DFT results

We ran RPBE//rev-vdW-DF2 on Rh(hfac)(CO)2* → Rh(CF3C(O)CC(CF3)O)(CO)2* + H* on Rh(111) with 2.5 CH3 nm⁻² preadsorbed (1.57 nm² cell, hfac: hexafluoroacetylacetonate) (remark: the search may have missed a lower arrangement of the layer) and found that its transition-state energy relative to the adsorbed reactant is 1.09 eV, its transition-state energy relative to the gas-phase reactant is 0.66 eV and its change in apparent activation energy relative to the clean surface, both measured from the gas phase is -0.22 eV.

When the reaction Ir(hfac)(CO)2* → Ir(hfac)(CO)* + CO* on Ir(111) precovered with 1.2 hfac per nm² (1.61 nm² cell, hfac: hexafluoroacetylacetonate) is calculated with RPBE//rev-vdW-DF2, the transition-state energy relative to the adsorbed reactant is 1.30 eV, the transition-state energy relative to the gas-phase reactant is 0.82 eV and the change in apparent activation energy relative to the clean surface, both measured from the gas phase is 0.66 eV.

When the reaction Mo(PhEt)2* → Mo(PhEt)* + PhEt* on Mo(111) (PhEt: ethylbenzene) is calculated with r2SCAN+rVV10//rev-vdW-DF2 (remark: the same calculation in rev-vdW-DF2 missed its lab check; an adsorbate's ring lies on the surface, and has nearly left its metal), the transition-state energy relative to the adsorbed reactant is 0.21 eV.